At the PET-MAD-S 1.6 (machine-learned potential) level, the (010) surface of GeSiO4 (space group Cmmm) (6.1 Å film) shows a γ<sub>surf</sub> of 0.98 J/m2.

At the r2SCAN+D4 level, the (0001) surface of trigonal tellurium (15.9 Å film) (remark: doubtful: it includes the strain energy of another functional's geometry) shows a γ<sub>surf</sub> of 0.51 J/m2.

At the PET-OMat-S (machine-learned potential) level, the (0001) surface of Rh<sub>3</sub>Si<sub>2</sub> (space group P-3m1, no. 164) (5.0 Å film) shows a γ<sub>surf</sub> of 1.66 J/m2.

According to BLYP, the (111) surface of LuIn3 (space group Pm-3m) (7.8 Å film) (remark: doubtful: it includes the strain energy of another functional's geometry) has a γ<sub>surf</sub> of 0.30 J/m2.

At the PBEsol level, the (110) surface of NiCoMn<sub>2</sub> (space group P4/mmm, no. 123) (6.1 Å film) shows a γ<sub>surf</sub> of 2.44 J/m2.

At the SevenNet-l3i5 (machine-learned potential) level, the (110) surface of chalcopyrite GaInP<sub>2</sub> (space group I-42d, no. 122) (6.0 Å film) shows a γ<sub>surf</sub> of 0.66 J/m2.

At the PET-OMAD-S+D3(BJ) (machine-learned potential) level, the (110) surface of chalcopyrite CGSe (7.9 Å film) shows a γ<sub>surf</sub> of 0.68 J/m2.

At the CHGNet 0.3.0 (machine-learned potential) level, the (110) surface of calcium metavanadate (space group C2/m, no. 12) (6.8 Å film) shows a γ<sub>surf</sub> of 0.28 J/m2.